Calculated properties

S diffusion along the Σ17 (410)[001] symmetric tilt grain boundary in fcc Cu / DFT (PBEsol) (remark: the same calculation in r2SCAN missed its lab check; may depend on the cell's width) / S interstitial(cy) migration barrier along [1-40]: 1.26 eV